{"formula": "orthorhombic Au2 Hg1 S2 Se2 Si1", "sg": "#42", "xc": "HISS+SOC", "computed smallest direct gap [eV]": 0.839, "harmonic mean of the directional hole effective masses [m_e]": 0.235}
{"formula": "cubic Al1 La3 O1", "sg": "#221", "case": "[110], [001] shear strain component = +2.25%", "xc": "HISS", "near-Fermi-level density of states (DOS, window half-width ≈ 0.2 eV) [states/eV per atom]": 0.466, "E_strain [meV per atom]": 1.534, "tangential stress [GPa]": 0.895}
{"formula": "orthorhombic Cl2 Li5 N1", "sg": "#71", "xc": "DFT (LDA)", "computed energy band gap [eV]": 2.2}
{"formula": "trigonal Mg2 Se1 Te1", "sg": "#156", "case": "-1.5% biaxial (0001) strain at constant perpendicular cell length", "xc": "QSGW", "computed smallest direct gap [eV]": 3.747}
{"formula": "trigonal Hf1 Se6 Sn1 Zr1", "sg": "#149", "xc": "rVV10", "remark": "without LO-TO splitting", "highest-frequency Γ mode without LO–TO splitting [cm⁻¹]": 217}
{"formula": "N1 Ti1", "case": "under biaxial strain of -2% in the (111) plane", "xc": "MEAM (force field)", "remark": "without LO-TO splitting", "highest-frequency Γ mode without LO–TO splitting [cm⁻¹]": 568}
{"formula": "trigonal Cs1 F6 Na1 Se1", "sg": "#149", "case": "under biaxial strain of +2% in the (0001) plane", "xc": "r2SCAN+D3(BJ)-ATM", "computed energy band gap [eV]": 4.8}
{"formula": "hexagonal C2 Sb1 Te1 Zr4", "sg": "#187", "xc": "rVV10", "formation energy from the elements [eV atom⁻¹]": -0.8}
{"formula": "SrGeP2", "sg": "I-42d", "xc": "DFT (PBEsol)", "remark": "doubtful", "direction-averaged optical dielectric constant": 10.95, "direction-averaged n(0)": 3.308}
{"formula": "orthorhombic As3 In5 O2 S1", "sg": "#25", "case": "+1.6% uniaxial deformation along [100]", "xc": "DFT (r2SCAN)", "lattice parameter along the a axis [Å]": 4.030, "b-axis lattice constant [Å]": 12.55, "cell length c [Å]": 5.745, "ρ [g/cm3]": 4.930, "mean nearest-neighbour distance [Å]": 2.325, "minimum first-shell distance around As [Å]": 2.580}
{"formula": "Mo2IrRh", "sg": "P4/mmm", "xc": "DFT (PBEsol)", "near-Fermi-level density of states (DOS, window half-width ≈ 0.2 eV) [states/eV per atom]": 0.532, "⟨vF⟩ [10⁵ m/s]": 6.821, "GH [GPa]": 179.4, "Hill Young's modulus EH [GPa]": 453.3, "c11 [GPa]": 458.8, "c12 [GPa]": 272.6}
{"formula": "SrWS4", "sg": "I41/a", "xc": "DFT (PBEsol)", "harmonic mean of the directional hole effective masses [m_e]": 1.288, "GH [GPa]": 11.60, "Hill Young's modulus EH [GPa]": 31.57, "c11 [GPa]": 58.90, "c12 [GPa]": 30.35}